- AgSrSF (space group P4/nmm): r²SCAN ΔH_f -2.27 eV per atom